Simulation summary

FrPa$_{2}$F$_{11}$ (space group Ibam, orthorhombic) / r2SCAN / V$_{zz}$(Fr) -14.2 ×10²¹ V/m² / quadrupole asymmetry parameter for francium 0.32 / V$_{zz}$(Pa) 29.8 ×10²¹ V/m² / quadrupole asymmetry parameter for protactinium 0.43